crystal	space group	method	formation enthalpy [eV per atom]
Bi2PbS4	R-3m, no. 166	RPA@r2SCAN	-0.54